Computed values

DFT (r2SCAN) run on La2Zn3Ga4Sn (space group C222), Al substituting for Ga (site 2 of 3), 1 in 12 finished: mean density of states in a window of roughly ±0.4 eV centred on EF = 0.276 states/eV per atom
r2SCAN+D3(BJ) run on IrPt2S6 (space group C2/m, #12) finished: mean density of states in a window of roughly ±0.4 eV centred on EF = 0.420 states/eV per atom